HSE gives Mg3STe2 in P-3m1, No. 164 a calculated electronic band gap of 1.11 eV.

GW (G0W0 from HSE06) predicts that AlInS6Zn3 in R3m, No. 160 has a calculated electronic band gap of 1.00 eV.

HSE gives NiSbSe in Pmn21, No. 31 a density of states within about 0.2 eV of the Fermi energy of 0.458 states/eV per atom.

vdW-DF3-opt1 predicts that Al2CuIr in Cmme, No. 67 has a density of states within about 0.4 eV of the Fermi energy of 0.091 states/eV per atom.

GGA-PBEsol predicts that S2ScTl in P63/mmc, No. 194 has a frequency of the lowest Γ-point optical mode (negative values denote imaginary frequencies) of 35.48 cm^-1, an average lattice thermal conductivity at 300 K of 2.503 W/mK, a phonon thermal conductivity κph in the plane normal to c at 300 K of 2.985 W/mK, a lattice thermal conductivity κL along c at 300 K of 1.538 W/mK and a direction-averaged lattice contribution to the thermal conductivity at 300 K with every element isotopically pure of 2.510 W/mK.

r²SCAN predicts that Al2CrZn in I-4m2, No. 119 (remark: doubtful: a missing or small moment may come from starting with too little spin, or none) has a density of states within about 0.2 eV of the Fermi energy of 0.203 states/eV per atom and an average Fermi velocity of 1.696 10⁵ m/s.

vdW-DF gives BaMg2Si2 in I4/mmm, No. 139 a density of states within about 0.2 eV of the Fermi energy of 0.239 states/eV per atom.

r²SCAN+D3(BJ) gives C4O6 in P21/c, No. 14 a unit-cell parameter b of 5.791 Å, a density of 2.156 g/cm^3, a mean nearest-neighbour distance of 1.278 Å, a lattice parameter β (conventional cell) of 117.7 degrees, a shortest center-to-vertex distance in the O coordination polyhedron of 1.188 Å and a d_max from O to its first coordination shell of 1.389 Å.